First-principles data

amorphous Ga-Zn oxide (Ga:Zn = 1:1), O atom (neighbours Ga at 1.81 Å (which has 4 O), Zn at 1.93 Å (4 O), Zn at 1.98 Å (5 O); 3.11 Å from the defect) at an O vacancy holding one H (charge -1; as H on metal; the missing O was bonded to 2 Ga and 1 Zn; nearest metals Zn at 1.7 Å, Ga at 1.9 Å, Zn at 2.5 Å, Zn at 3.0 Å and Ga at 3.1 Å)
functional: r2SCAN ΔSCF
remark: not checked against measurements; a learned potential made the glass; metals trap two of the electrons; includes a lasting rearrangement of the glass; without the cell's charged background, about 0.2 eV higher per unit of positive charge
O 1s chemical shift in binding energy, referenced to the average of all O sites in the defect-free film: -0.64 eV

amorphous SiO<sub>2</sub> film on a β-Ga<sub>2</sub>O<sub>3</sub>(-201) substrate, O atom (bonded to 2 Si at 1.62 Å with an angle of 165°; 5.5 Å from the defect's centre; 4.3 Å into the amorphous SiO2 from the interface) at an O vacancy (charge 0; 1.3 Å into the amorphous SiO2 from the interface) in a stack
functional: PBEsol ΔSCF on HSE06 geometries
remark: atoms' shifts narrowly missed their lab check; one small model of the interface
O 1s CLS vs. the same atom with the defect absent: -0.24 eV
initial-state contribution to the O 1s core-level shift relative to the same atom without the defect: -0.25 eV
final-state component of the O 1s CLS vs. the same atom in the defect-free cell: 0.01 eV

amorphous In-Ga-Zn oxide (In:Ga:Zn = 3:2:1), O atom (neighbours Ga at 1.82 Å (which has 4 O), Ga at 1.88 Å (5 O), In at 2.10 Å (5 O); 3.81 Å from the defect) at an O vacancy holding one H (charge -1; as H on metal; the missing O was bonded to 2 In, 1 Ga and 1 Zn; nearest metals Zn at 1.8 Å, Ga at 2.0 Å, In at 2.2 Å, In at 2.6 Å and In at 3.3 Å)
functional: LAK ΔSCF on r2SCAN geometries
remark: not checked against measurements; a learned potential made the glass; it may ionize in a larger cell; metals trap two of the electrons, and in HSE06 such forms are almost never as stable as charge +1; includes a lasting rearrangement of the glass; without the cell's charged background, about 0.2 eV higher per unit of positive charge
O 1s chemical shift in binding energy, referenced to the average of all O sites in the defect-free film: 0.25 eV

rhombohedral LaAlO3 (space group R-3c), Mg on Al's site next to interstitial H, charge -2, atom: O with 1 Al at 1.83 Å, 1 Mg at 2.06 Å and 4 La at 2.30 to 3.13 Å, 2.0 Å from the defect
functional: HSE06 ΔSCF on r2SCAN geometries
remark: such values missed their lab check
O 1s core-level binding energy shift from the defect-free crystal: -1.09 eV